Ti3SiO8 (Cmmm); GFN1-xTB (tight binding) (remark: doubtful); conduction-band effective mass: 3.10 m_e
tetragonal Ca2ZrSnO6 (P4/mmm, tetragonal), keeping the Sr2ZrSnO6 lattice; GGA-PBEsol; conduction-band effective mass: 0.32 m_e
Mg3Hf2O7 (Cmc21); LAK; conduction-band effective mass: 0.46 m_e
cubic K3NaLi4S4 (P-43m, cubic); GGA-PBE; conduction-band effective mass: 0.36 m_e